DFT results

At the PET-OMat-S (machine-learned potential) level, InB3N4 (Pmm2) (remark: doubtful: it includes the strain energy of another functional's geometry) shows a formation energy per atom of -0.12 eV/atom. At the RPBE level, ordered Ba2PCl0.2Br0.8 (R-3m) (remark: doubtful: it includes the strain energy of another functional's geometry) shows a formation energy per atom of -1.55 eV/atom. According to PET-OMat-S (machine-learned potential), MnFe3Ni4 (I4/mmm) has a formation energy per atom of -0.04 eV/atom. At the DFT-PBEsol level, ordered Pt2Ge0.25Si0.75 (P2/m) shows a formation energy per atom of -0.66 eV/atom. According to DFT-PBEsol, Cs2NaCl3 (P-3m1) has a formation energy per atom of -1.90 eV/atom. According to rSCAN, ordered K0.5Rb0.5CoF3 (Fm-3m) (remark: doubtful: it includes the strain energy of another functional's geometry) has a formation energy per atom of -2.53 eV/atom. At the PET-OMAD-S (machine-learned potential) level, ZnGeN2 (Ima2) shows a formation energy per atom of 0.11 eV/atom. At the r2SCAN+rVV10 level, Al6N5As (R32) shows a formation energy per atom of -0.82 eV/atom. At the PBE+D3(BJ)-ATM level, cristobalite-type BPO4 (I-4) shows a formation energy per atom of -2.31 eV/atom. According to DFT (LDA), ordered Ge0.5Si0.5SSe (C2) has a formation energy per atom of -0.43 eV/atom. According to DFT-PBE, Y2CoIn8 (P4/mmm) has a formation energy per atom of -0.32 eV/atom. According to PBE+D4, In6NBr3 (Fm-3m) has a formation energy per atom of 0.05 eV/atom. According to RPBE, ordered WGe0.5Si1.5 (C2/m) (remark: doubtful: it includes the strain energy of another functional's geometry) has a formation energy per atom of -0.15 eV/atom. According to SevenNet-l3i5 (machine-learned potential), SnO2 (P3_221) has a formation energy per atom of -1.32 eV/atom. In the lab, SnO2 (tetragonal, P42/mnm) shows a formation enthalpy of -577.63 kJ/mol (298 K). According to DFT (LDA), Fe2Co4InPb (R-3m) (remark: doubtful: it includes the strain energy of another functional's geometry) has a formation energy per atom of 0.25 eV/atom. At the DFT-PBE level, NdNi4B (P6/mmm) shows a formation energy per atom of -0.42 eV/atom. At the DFT (r2SCAN) level, Al4ZrC4 (P-3m1) (remark: doubtful: it includes the strain energy of another functional's geometry) shows a formation energy per atom of -0.44 eV/atom. At the MACE-MPA-0 (machine-learned potential) level, B2NP (P-6m2) (remark: doubtful: it includes the strain energy of another functional's geometry) shows a formation energy per atom of 0.08 eV/atom. According to DFT-PBEsol, RuCo2NiSi8 (C2/m) has a formation energy per atom of -0.50 eV/atom. According to DFT-PBE, Pb5Zn3S7Se (P3m1) has a formation energy per atom of -0.48 eV/atom. At the PET-OMat-S (machine-learned potential) level, CsCoCl3 (P6_3/mmc) shows a formation energy per atom of -1.37 eV/atom. At the PBE+D3(BJ) level, Al6Se5S (Cm) shows a formation energy per atom of -0.69 eV/atom. According to PBE+U, Sr4Gd3Cu3 (P6_3mc) has a formation energy per atom of 0.03 eV/atom. According to DFT-PBE, La2GaAlO6 (R-3) (remark: doubtful: it includes the strain energy of another functional's geometry) has a formation energy per atom of -2.96 eV/atom.